First-principles data

compound & system & theory & remark & infrared intensity (per cell, field normal to the surface) [km/mol] \\
\hline
α-cristobalite SiO₂(101) surface with 4.9 single silanol groups per nm² & band of the bend of OH bonded to Hf (mixed with the motion of the slab's own bonds; torsion of OH bonded to Si; one mode per cell) at the reacting site before the step Hf-O-H* + ZnEt2 → Hf-O-ZnEt* + C2H6 (earlier: HfCl4 binds at O-H and loses Cl as HCl, then H2O replaces the grafted group's Cl with OH, releasing HCl (three times)), 1.6 nm² supercell & rev-vdW-DF2 & not checked against measurements; less sure, as it couples to atoms that were held & 1.3 \\